Calculated properties

* FrAgS (Cmcm), (010) surface, 13.7 Å film: r2SCAN+SOC E_vac − E_CBM 1.9 eV
* AuIn2 (Fm-3m), Mg substituting for Au, 1 in 8: r2SCAN+SOC (remark: doubtful) ΔE_sub 1.4 eV
* Sb3As5Se12 (Pm): PET-OMat-S+D3(BJ) (machine-learned potential) enthalpy of formation -0.1 eV per atom
* K2RbFrBr2Cl2 (P2/m): PET-MAD-S 1.6 (machine-learned potential) enthalpy of formation -2.1 eV per atom
* scheelite-type CaMoO4 (I41/a), Pd substituting for Mo, 1 in 4: PBEsol+DMFT maximum long-time d-shell magnetic moment in the paramagnetic phase 0.000 μ_B, max. instantaneous d moment 1.287 μ_B
* CsCaSbCl6 (P312), (11-20) surface, 14.0 Å film: HSE06 calculated minimum direct band gap 4.246 eV
* Cs3F2Cl (P-3m1), (10-10) surface, 11.4 Å film: r2SCAN+D4 surface energy per unit area 0.4 J m-2
* Cd2Mg2CsAs3 (Pmmm): HSE06 calculated largest energy gap near the Fermi level 1.319 eV, calculated energy gap between occupied and unoccupied states 1.319 eV
* antifluorite Na2Se, point defect V_Na^×, 24-atom cell: PBEsol total magnetic moment per cell 1 μ_B, largest local spin magnetic moment μ_spin 0.085 μ_B
* Al3Ru4Ti (I4/mmm), point defect Mn_Ru, 1 in 16: r2SCAN (remark: doubtful) ΔE_sub 0.3 eV
* Tl3InTe2 (Cm): PBEsol atomic volume 33 Å³/atom
* Sn4Ir3RhCa2 (P-4m2), point defect V_Sn^× (site 2 of 3), 30-atom cell: r2SCAN average outward relaxation of the first-neighbor shell around the defect 0.039 angstrom, displacement d_max of the most displaced host atom 0.156 angstrom
* Al2BaS4 (P4/nbm): SevenNet-l3i5+D3(BJ) (machine-learned potential) elastic stiffness c44 17.99 GPa, VRH Poisson's ratio 0.274, polycrystalline P-wave velocity 4.353 km/s, speed of sound (shear waves, polycrystal) 2.427 km/s, θ_D from elastic constants 275.0 K
* CaAuInGa (C2/m): HSE06 calculated VBM–CBM gap 0.0 eV
* Fe5Pt4Ni7 (Pmmm), Zn substituting for Ni (site 1 of 5), 14.3% Zn: r2SCAN N(E) within ~0.4 eV of E_F 0.608 states/eV per atom, spin polarisation near the Fermi level -61.55 %, total magnetic moment per cell 21.96 μ_B, largest local spin magnetic moment μ_spin 3.352 μ_B
* Hg5S2Se3 (Cm): PBEsol enthalpy of formation -0.2 eV per atom
* VAgCs2S4(0 1 0) surface (Fddd), 10.5 Å film: LDA valence band maximum below the vacuum level 4.5 eV
* AlMoTa2N2 (P4/nmm), point defect V_Ta^× (site 1 of 2), 48-atom cell, from the pure elements: PET-MAD-S 1.6 (machine-learned potential) defect formation energy 2.4 eV
* wolframite-type TaInO4, point defect Y_Ta, 1 in 4: HSE06 a-axis length 4.822 angstrom, cell length b 5.911 angstrom, unit cell dimension c 5.319 angstrom, mean dopant-site bond length (CN = 6) 2.214 angstrom, volume change per atom 4.719 %
* Au2Pd5Sb(1 0 0) surface (I4/mmm), 4.1 Å film: r2SCAN work function Φ 4.9 eV
* CuIr3 (P4/mmm): LDA N(E) within ~0.4 eV of E_F 0.783 states/eV per atom
* CuPd2Sc (P4/mmm), point defect Zn_Cu, 1 in 8: r2SCAN N(E) within ~0.4 eV of E_F 0.429 states/eV per atom
* CdHgTe2 (I-42d), (110) surface, 6.9 Å film: PBEsol E_vac − E_CBM 4.0 eV
* GaCd2AgS4(1 0 0) surface (I-42m), 11.5 Å film: HSE12 calculated VBM–CBM gap 2.5 eV [experiment: GaCd2AgS4 (orthorhombic): optical gap 2.15 eV (300 K, n-type)]